DFT results

crystal & space group & method & remark & formation energy from the elements [eV/atom] \\
\hline
In$_2$Al$_3$As$_4$Sb & Imm2, orthorhombic & PET-OMat-S+D3(BJ) (machine-learned potential) & - & -0.23 \\
Zr$_2$ZnSi & Amm2, orthorhombic & rev-vdW-DF2 & doubtful: it includes the strain energy of another functional's geometry & -0.62 \\
Sr$_4$Mg$_2$BiP$_3$ & Cm, monoclinic & DFT (LDA) & doubtful: it includes the strain energy of another functional's geometry & -1.05 \\
Ba$_3$SrPBr$_5$ & Imm2, orthorhombic & optB88-vdW & doubtful: it includes the strain energy of another functional's geometry & -2.44 \\
BaLa8Ir4 & C2/m & DFT-PBEsol & - & -0.48 \\
TaNbMo$_2$S$_7$Se & Cm, monoclinic & rev-vdW-DF2 & - & -1.07 \\
Y3GeTe2 & P-3m1 & SCAN+rVV10 & doubtful: it includes the strain energy of another functional's geometry & -1.42 \\
Zr$_8$Se$_3$S & Imm2, orthorhombic & DFT (r2SCAN) & - & -1.08 \\
SrSnCdSb$_2$ & Cmc2$_1$, orthorhombic & DFT-PBEsol & - & -0.43 \\
VNiGe & P2$_1$/m, monoclinic & hybrid DFT (HSE06) & doubtful: it includes the strain energy of another functional's geometry & -0.37 \\
Pb$_2$CdO$_2$I$_2$ & C2/m, monoclinic & MACE-MPA-0 (machine-learned potential) & doubtful: it includes the strain energy of another functional's geometry & -1.08 \\
Hf$_2$ZrCoCu$_2$Al$_3$ & Amm2, orthorhombic & SOGGA & doubtful: it includes the strain energy of another functional's geometry & -0.48 \\